Simulation summary

1. KAg3ZrSe4 [P-43m, cubic]: B3LYP volume 33 Å³ per atom
2. (010)-oriented TiBi2 surface [Fddd, orthorhombic], 7.6 Å slab: hybrid DFT (HSE06) (remark: doubtful: it includes the strain energy of another functional's geometry) surface energy 0.8 J/m²